DFT results

HfGeO4 (P4/nbm), neutral Ge vacancy defect (VGe), 48-atom cell, from the pure elements / optB88-vdW (remark: doubtful: it includes the strain energy of another functional's geometry) / formation energy 10.3 eV
AlSiP3(100) (Pnma), 8.8 Å film / PBEsol (remark: doubtful: the cells may differ in a second way, such as a distortion that only some of them made, so their differences needn't come from the stated change) / calculated smallest direct gap 0.677 eV
PbSn4Te5 (C2/m), neutral Pb interstitial (Pb_i), 30-atom cell / r2SCAN / largest shift of a host atom 3.106 Å
Hf3Pd5 (P4/mmm) / PBEsol / volume 17 Å³/atom